First-principles data

Within r²SCAN, substitution of Si by Sn at the coincidence interface formed by the Si-terminated (111) surface of CoSi2 and the (0001) surface of β-Si3N4 (one impurity atom per 0.49 nm², near-coincidence match of 4:1 surface cells, in-plane rotation 0°, misfit accommodated by straining Si3N4 -1.2% and -1.2%) (remark: this method missed its lab check; an idealized interface, with no sites tried inside the Si3N4; depends on the coverage, as the cell is narrow; the fracture surfaces are metastable; includes a transfer of charge that parted faces wouldn't have) is found to have a ΔW_sep per solute atom (Rice-Wang), solute on the Si3N4 fracture surface, negative for embrittlement of -0.79 eV and a change in work of separation per unit area, solute on the Si3N4 fracture surface of -0.26 J/m^2.
Within rev-vdW-DF2, the band of the bend of OH bonded to two Hf (the lower in wavenumber of 2 such; 2 modes per cell) at the reacting site before the step O-H* + MoF6 → O-MoF5* + HF on hydroxylated monoclinic HfO2(-111) with terminal and bridging OH densities of 2.3 and 2.3 nm⁻² respectively (A_cell = 1.3 nm²) (remark: not checked against measurements; other bonds also changed, which the equation doesn't show) is found to have an IR intensity per cell with the field normal to the surface of 49 km/mol.
Within r2SCAN+rVV10, the reaction InCl3(g) → InCl2* + Cl* (dissociative adsorption) at the two atoms of one dimer (bare Ge and bare Ge) on otherwise H-covered Ge(001)-2×1 (2.56 nm² cell) (remark: this method missed its lab check on barriers; a higher saddle may lie on the way; no saddle was found) is found to have a reaction barrier referenced to the starting point of the path of 0.14 eV.
Within r2SCAN with semicore states, a Zn atom (bonded to 4 O at 1.93 to 2.08 Å) in amorphous In-Zn mixed oxide with a molar In-to-Zn ratio of 1:1 (pristine structure from quench run 5) (remark: such values missed their lab check; a learned potential made the glass) is found to have a C_Q (e²qQ/h) of ⁶⁷Zn of -17.5 MHz.